Computed values

Compound	Symmetry	Theory	Result
vanadium tungsten nitride (VWN₂)	P6̄m2, #187	PET-MAD-S 1.6 (machine-learned potential)	lowest optical phonon frequency at Γ (imaginary shown as negative) 195.2 cm^-1
Ga1 In5 Se3 Te3	Cm, #8	PET-OMat-S+D3(BJ) (machine-learned potential)	lowest optical phonon frequency at Γ (imaginary shown as negative) 30.45 cm^-1
platinum palladium nickel silicide (PtPdNi₂Si₂)	P3m1, #156	MACE-MPA-0 (machine-learned potential)	lowest optical phonon frequency at Γ (imaginary shown as negative) 97.74 cm^-1
Ge1 Se1 Sn1 Te1	R3m, #160	MACE-MPA-0 (machine-learned potential)	lowest optical phonon frequency at Γ (imaginary shown as negative) 58.61 cm^-1
magnesium indium aluminum oxide (MgInAlO₄)	R3m, #160	GGA-PBEsol	lowest optical phonon frequency at Γ (imaginary shown as negative) 117.4 cm^-1; mean high-frequency relative permittivity 3.642; static refractive index n(0) averaged over directions 1.908; linear birefringence (e-ray index minus o-ray index) -0.092
hafnium vanadium oxide (HfVO₄)	P2₁, #4	PET-OMat-S+D3(BJ) (machine-learned potential)	lowest optical phonon frequency at Γ (imaginary shown as negative) 137.0 cm^-1
LiNbS3	R-3	GGA-PBEsol	lowest optical phonon frequency at Γ (imaginary shown as negative) 100.0 cm^-1
S1 Se7 Sn4	Pm, #6	PET-OMAD-S+D3(BJ) (machine-learned potential)	lowest optical phonon frequency at Γ (imaginary shown as negative) 40.63 cm^-1
C1 Mo1 N2 Nb2	P6̄m2, #187	MACE-MPA-0 (machine-learned potential)	lowest optical phonon frequency at Γ (imaginary shown as negative) 104.7 cm^-1
tantalum molybdenum carbide (TaMoC₂)	P6̄m2, #187	GGA-PBEsol	lowest optical phonon frequency at Γ (imaginary shown as negative) 160.2 cm^-1
titanium tungsten oxide (TiWO₅)	Pmn2₁, #31	PET-MAD-S 1.6 (machine-learned potential)	lowest optical phonon frequency at Γ (imaginary shown as negative) 27.70 cm^-1
strontium calcium oxide (SrCa₃O₄)	R3̄m, #166	rigid-ion Morse (force field)	lowest optical phonon frequency at Γ (imaginary shown as negative) 113.2 cm^-1
FeCoNi intermetallic	P2/m, #10	EAM (force field)	lowest optical phonon frequency at Γ (imaginary shown as negative) 97.62 cm^-1
Cl1 Cs1 I1 Tl1	P4mm, #99	PET-OMat-S (machine-learned potential)	lowest optical phonon frequency at Γ (imaginary shown as negative) 20.95 cm^-1
Sn2GeSe6	P-31m	SevenNet-0+D3(BJ) (machine-learned potential)	lowest optical phonon frequency at Γ (imaginary shown as negative) 39.52 cm^-1
In2 S1 Se1	R3m, #160	PET-OMAD-S+D3(BJ) (machine-learned potential)	lowest optical phonon frequency at Γ (imaginary shown as negative) 39.92 cm^-1